{"compound": "A15 Nb3Ir", "system": "point defect Ge_Ir, 1 of 8 replaced", "method": "DFT (PBEsol)", "density of states within about 0.4 eV of the Fermi energy [states/eV per atom]": 0.781}
{"compound": "In2CrMnO6", "space_group": "P1", "system": "point defect S_O (site 4 of 6), 1 of 18 replaced", "method": "r2SCAN meta-GGA", "cell spin magnetic moment [μ_B]": 21, "maximum local spin moment [μ_B]": 3.518}
{"compound": "(11-20) Hf3O surface", "space_group": "P6322", "system": "8.3 Å slab", "method": "HSE06 hybrid DFT", "density of states within about 0.2 eV of the Fermi energy [states/eV per atom]": 0.638}
{"compound": "ordered In0.75Ga0.25P0.5Sb0.5", "space_group": "Pm", "system": "neutral point defect Va_In (site 1 of 3), 32-site supercell, all Δμ = 0 relative to the elemental phases", "method": "PET-OMat-S (machine-learned potential)", "ΔEf [eV]": 1.17}
{"compound": "thortveitite (Sc2Si2O7)", "system": "point defect Cr_Sc, 1 of 8 replaced", "method": "r2SCAN+rVV10", "cell spin magnetic moment [μ_B]": 3, "maximum local spin moment [μ_B]": 2.599}
{"compound": "La3SiN3O2", "space_group": "Fmm2", "system": "point defect F_O (14-fold site), 1 of 8 replaced", "method": "HSE06 hybrid DFT", "remark": "doubtful", "cell spin magnetic moment [μ_B]": 0.000, "maximum local spin moment [μ_B]": 0.001}
{"compound": "AsP3", "system": "point defect Pb_As in a sheet, 1 of 12 replaced", "method": "PBEsol+D3(BJ)", "remark": "doubtful", "E_vac − EF [eV]": 5.23}
{"compound": "(010) B4P2AsSb surface", "space_group": "Cm", "system": "5.0 Å slab", "method": "PET-MAD-S 1.6 (machine-learned potential)", "surface energy per unit area [J m⁻²]": 1.51}
{"compound": "GeTe2", "space_group": "I-42d", "system": "(110) surface, 12.4 Å film", "method": "HSE12", "conduction band minimum below the vacuum level [eV]": 4.67}
{"compound": "Sr6As2PAt3", "space_group": "C2/m", "method": "DD-PBE0", "calculated bandgap energy [eV]": 2.30}
{"compound": "α-PbO", "space_group": "P4/nmm", "system": "point defect Ag_Pb, Ag doping level: 6.25%", "method": "r2SCAN+D3(BJ)", "unit-cell parameter a [Å]": 4.010, "c-axis lattice parameter [Å]": 4.973, "⟨d⟩ from the doped site to its 4 NNs [Å]": 2.122, "relative change in volume per atom [%]": -0.248}
{"compound": "MnAlSi", "space_group": "I4mm", "system": "(110) surface, 10.6 Å film", "method": "DFT (PBEsol)", "calculated bandgap energy [eV]": 0.00}
{"compound": "Zn2GaNO2", "space_group": "Cmc21", "system": "(100) surface, 9.6 Å film", "method": "HISS", "remark": "doubtful: it includes the strain energy of another functional's geometry", "surface energy per unit area [J m⁻²]": 0.88}
{"compound": "(11-20) LiBa2AgP2 surface", "space_group": "P-6m2", "system": "4.4 Å slab", "method": "HSE06 hybrid DFT", "calculated smallest direct gap [eV]": 1.127}
{"compound": "Ga5Al3N6As2", "space_group": "P3m1", "method": "MS1", "density of states within about 0.4 eV of the Fermi energy [states/eV per atom]": 0.098}
{"compound": "Sc6Te2Se", "space_group": "C2/m", "system": "(010) surface, 5.7 Å film", "method": "HSE06 hybrid DFT", "calculated bandgap energy [eV]": 0.00}
{"compound": "LaY3Ag2", "space_group": "P4/mmm", "system": "point defect Ca_Y (8-fold site), 1 of 12 replaced", "method": "DFT (PBEsol)", "density of states within about 0.4 eV of the Fermi energy [states/eV per atom]": 1.042}
{"compound": "RbCl2", "space_group": "I4/mmm", "system": "neutral point defect Va_Rb, 30-site supercell", "method": "DD-RSH-CAM", "calculated maximum bandgap in the neighbourhood of the Fermi energy [eV]": 3.667, "cell spin magnetic moment [μ_B]": 1, "maximum local spin moment [μ_B]": 0.114}
{"compound": "(001) OsGa2 surface", "space_group": "Fddd", "system": "4.3 Å slab", "method": "WC", "E_vac − EF [eV]": 4.71}
{"compound": "(110) SrCaSi surface", "space_group": "F-43m", "system": "7.8 Å slab", "method": "DFT (PBEsol)", "surface energy per unit area [J m⁻²]": 0.70}
{"compound": "MnIr2Co", "space_group": "P4/mmm", "method": "HSE06 hybrid DFT", "maximum local spin moment [μ_B]": 3.857}
{"compound": "ordered Sr0.5Ca0.5CuP", "space_group": "P-3m1", "system": "neutral point defect Va_Ca, 24-site supercell, all Δμ = 0 relative to the elemental phases", "method": "HSE06 hybrid DFT", "remark": "doubtful: it includes the strain energy of another functional's geometry", "ΔEf [eV]": 4.11}
{"compound": "CuBi3O6", "space_group": "P2/m", "method": "MACE-MPA-0+D3(BJ) (machine-learned potential)", "lowest optical-branch frequency at the BZ center (negative for an imaginary mode) [cm⁻¹]": 62.88}
{"compound": "YSI", "space_group": "Pmmn", "system": "sheet, 1 layer", "method": "rVV10", "conduction band minimum below the vacuum level [eV]": 3.97}